Computed values

- transfer of one fluorine atom from adsorbed Al(N(CH3)2)F2 to the Al/Ru-terminated RuAl(110) surface leaving adsorbed Al(N(CH3)2)F: r²SCAN+rVV10//rev-vdW-DF2 (remark: this method puts whole depositions too far uphill; the slab's lower magnetic state isn't used) ΔEr (each adsorbed species calculated separately) 0.71 eV
- hydrogen-terminated germanium (110) with one Ge-H bond per top-layer atom, etch step (*Ge)(*GeH)2Ge(NH2) + H2O(g) → (*Ge)(*GeH)Ge(NH2)(OH) + *GeH2 (H2O breaking the Ge-Ge chain bond), 1.36 nm² cell: transition-state theory on HSE06-D3(BJ)//r²SCAN+rVV10 (remark: r2SCAN+rVV10 missed its lab check on barriers) log10(r/s⁻¹) for barrier crossing per vacant site from the gas at 1 Torr and 25 °C -31.7, log10(r/s⁻¹) for barrier crossing per vacant site from the gas at 1 Torr and 250 °C -17.5, log10(r/s⁻¹) for barrier crossing per vacant site from the gas at 1 Torr and 600 °C -9.7, log10 k (k in s⁻¹, reaction from the adsorbed state, 25 °C) -27.3, log10 k (k in s⁻¹, reaction from the adsorbed state, 250 °C) -11.0, log10 k (k in s⁻¹, reaction from the adsorbed state, 600 °C) -2.4
- bare α-quartz SiO2(0001), closed by siloxane bridges, band of the rock of CH3 bonded to N (mixed with the antisymmetric N-C stretch of CH3 bonded to N; the 4th highest in wavenumber of 4 such; one mode per cell) at the reacting site after the step SiMe3(NMe2) → SiMe3* + NMe2*, 1.4 nm² cell: DFT-PBEsol (remark: not checked against measurements; the product may have lower forms) IR intensity per cell with the field normal to the surface 0.0 km/mol
- gaseous Me2SO, name: dimethyl sulfoxide: G0W0@ωB97X-D3(BJ)//ωB97X-D3(BJ) IE of occupied level 1, numbered from the top with degenerate levels merged 9.2 eV, IE of occupied level 2, numbered from the top with degenerate levels merged 10.4 eV, IE of occupied level 3, numbered from the top with degenerate levels merged 12.9 eV, IE of occupied level 4, numbered from the top with degenerate levels merged 13.9 eV, IE of occupied level 5, numbered from the top with degenerate levels merged 14.1 eV, IE of occupied level 6, numbered from the top with degenerate levels merged 15.0 eV
- a Ga vacancy with added H near the interface of Al2O3 on GaN(0001), 0.8 Å into the GaN from interface 1, the Ga face, (0001), of GaN against Al2O3: DFT-HSE06 (remark: one site in one model) total spin magnetic moment (q = -2) 0.00 μ_B, shortest bond length of the H atom, to N, charge state -2 1.028 angstrom, IAO partial charge on H (charge state -2) 0.33 e
- gas-phase dissociative ionization e⁻ + CoCp(C2Me2)(CO) → CoCp(CO) + MeC≡CMe⁺ + 2 e⁻, C2Me2: 2-butyne: B2GP-PLYP-D3(BJ)//ωB97X-D3(BJ) (remark: not checked against measurements; the double hybrid and the other functionals disagree) minimum energy thermochemically required for the reaction at 0 K 11.21 eV
- amorphous GaF3, reaction Ga(Me2amd)2* + F* + H(Me2amd)(g) → Ga(Me2amd)3* + HF(g) (Me2amd = N,N'-dimethylacetamidinate) at a top Ga atom (originally bonded to 5 F), 1.39 nm² cell: rev-vdW-DF2//r²SCAN+rVV10 (remark: not checked against measurements; a state may be metastable; crowded by its periodic images; one site of one small amorphous model) reaction energy ΔE for taking up the ligand 0.04 eV
- Sc in place of one Pd atom 1.9 Å below the Pd(100) surface: BEEF-vdW on rescaled rev-vdW-DF2 geometries (remark: the same calculation in rev-vdW-DF2 missed its lab check on pure metals) substitutional energy of Sc at the Pd site (μ_Sc and μ_Pd from the pure solids) -3.90 eV, E_segr from a like site at 3.9 Å depth to this site (negative if exothermic) -0.18 eV
- amorphous In-Ga-Zn oxide (In:Ga:Zn = 2:3:1), Ga atom (bonded to 5 O; 3.92 Å from the defect) at an O vacancy with one H 2.9 Å away (charge -1; as H on metal; the missing O was bonded to 2 In and 2 Ga; the metals nearest to the vacant site are Zn at 0.9 Å, In at 2.2 Å, In at 2.4 Å, Ga at 2.6 Å and Zn at 3.4 Å): DFT-r2SCAN (remark: such values missed their lab check; a learned potential made the glass; metals trap two of the electrons, and in HSE06 such forms are almost never as stable as charge +1) nuclear quadrupole coupling constant C_Q of ⁷¹Ga 15.2 MHz, EFG tensor asymmetry 0.25
- unsupported 8-cation-layer (101) slab cleaved from ferroelectric o-ZrO2 (Pca21), polar axis c, in-plane lattice relaxed, with areas as cut, bare, faces named by its polarization as cut: HSE06 on r²SCAN+rVV10 geometries (remark: not checked against measurements; the film left that phase as it relaxed, and what it became depends on the search) surface excess energy per unit area relative to the parent crystal, averaged over both sides 1.519 J m⁻², vacuum level of the positively polarized surface relative to the negatively polarized surface 0.00 eV
- GeSe glass, one He atom, at one cell's bottleneck, centred 2.5 Å from the nearest atom of the undisturbed glass, closest contact He to Se 2.78 Å: transition-state theory on r²SCAN+rVV10 (remark: not checked against measurements; a learned potential made the glass; uncertain by an order of magnitude or more; a real film may be far more permeable) log₁₀ gas permeability in mol·m/(m²·s·Pa), that cell, dilute limit, 25 °C -18.5, log₁₀ gas permeability in mol·m/(m²·s·Pa), that cell, dilute limit, 200 °C -16.5, log₁₀ gas permeability in mol·m/(m²·s·Pa), that cell, dilute limit, 400 °C -15.4
- Be and Ge co-doped wurtzite GaN (25% and 25% of cation sites, respectively), stress-free, one quasi-random Ga24Be12Ge12N48 cell: r²SCAN+rVV10 effective coordination number around Ga 3.9, mean bond length around Ga 1.929 angstrom, effective coordination number around Be 3.8, mean bond length around Be 1.794 angstrom, effective coordination number around Ge 3.9, mean bond length around Ge 1.866 angstrom